First-principles data

Formula & Space group & Theory & Result \\
\hline
orthorhombic Sb1 Se1 Ta4 & Pmma & DFT (r2SCAN) & bulk modulus 55 GPa \\
cubic Ca1 Ni5 & F$\bar{4}$3m & DFT (r2SCAN) & maximum atomic magnetic moment μ$_{max}$ 1.06 Bohr magnetons; net magnetization 0.46 T; unsigned degree of spin polarisation at E$_F$ 73 %; energy change from FM to the most stable non-FM ordering 23 meV per magnetic atom \\